Simulation summary

r2SCAN+rVV10 gives anatase TiO₂ co-doped with 1 Y and 1 P on Ti sites per 16 formula units (lowest-energy config. found, stress = 0, SG Pm, ideal anatase axes a ≤ b) (remark: this method missed its lab check; the cell is polar, so this may be a frozen ferroelectric's response) a frequency of the a-polarised soft phonon of 44 cm-1, a soft TO mode frequency for E ∥ b of 216 cm-1, a c-axis soft-mode frequency of 300 cm-1, a soft-mode share of the a-axis lattice permittivity of 0.44, a Δε_soft/ε_ion along b of 0.14 and a relative weight of the soft mode in the phonon part of the permittivity (E ∥ c) of 0.23.
r2SCAN+rVV10 predicts that perovskite-type SrZrO₃ in which gallium replaces 1 of the zirconium atoms and fluorine replaces 1 of the oxygen atoms in 8 formula units (minimum-energy configuration among those sampled, fully optimized, P1 symmetry, a ≤ b ≤ c in pseudocubic notation) (remark: this method missed its lab check; the cell is polar, so this may be a frozen ferroelectric's response) has a frequency of the a-polarised soft phonon of 228 cm-1, a soft TO mode frequency for E ∥ b of 210 cm-1, a c-axis soft-mode frequency of 101 cm-1, a soft-mode share of the a-axis lattice permittivity of 0.10, a Δε_soft/ε_ion along b of 0.10 and a relative weight of the soft mode in the phonon part of the permittivity (E ∥ c) of 0.12.
r2SCAN+rVV10 gives Ruddlesden-Popper Ba4Ti3O10 (stress-free, space group Fmm2, the ideal Ruddlesden-Popper cell's axes a ≤ b) (remark: this method missed its lab check; the cell is polar, so this may be a frozen ferroelectric's response) a frequency of the a-polarised soft phonon of 169 cm-1, a soft TO mode frequency for E ∥ b of 169 cm-1, a c-axis soft-mode frequency of 119 cm-1, a soft-mode share of the a-axis lattice permittivity of 0.30, a Δε_soft/ε_ion along b of 0.30 and a relative weight of the soft mode in the phonon part of the permittivity (E ∥ c) of 0.17.
PBEsol predicts that the 8-formula-unit SrTiO₃ perovskite supercell with 4 Ba substituted for Sr (one quasi-random cell, (111) film at 0% biaxial strain, space group Cc, pseudocubic axes a ≤ b ≤ c) (remark: the same calculation in r2SCAN+rVV10 missed its lab check; for one orientation of the dopants; the cell is polar, so this may be a frozen ferroelectric's response; r2SCAN+rVV10 missed a lab check of how strain shifts anatase's soft mode; omits the quantum motion that keeps real SrTiO3 non-polar) has a frequency of the a-polarised soft phonon of 91 cm-1, a soft TO mode frequency for E ∥ b of 136 cm-1, a c-axis soft-mode frequency of 136 cm-1, a soft-mode share of the a-axis lattice permittivity of 0.21, a Δε_soft/ε_ion along b of 0.31 and a relative weight of the soft mode in the phonon part of the permittivity (E ∥ c) of 0.31.